DFT results

At the HSE06 level, CoNb (Pmma) shows a density of states within about 0.2 eV of the Fermi level of 0.640 states/eV per atom and a mean Fermi velocity of 4.549 10⁵ m/s. At the HSE06 level, Ni8Zn (I4/mmm) (+2% uniaxial strain along [110], other dimensions held) shows a density of states within about 0.2 eV of the Fermi level of 0.229 states/eV per atom, a spin polarisation near the Fermi level of -4.76 % and a largest spin moment on one atom of 0.801 μB. According to LDA, Au2Hf (I4/mmm) (at 3 GPa) has a density of states within about 0.2 eV of the Fermi level of 0.491 states/eV per atom and a mean Fermi velocity of 3.033 10⁵ m/s. At the LDA level, Ni3W (P6_3/mmc) shows a density of states within about 0.2 eV of the Fermi level of 0.923 states/eV per atom.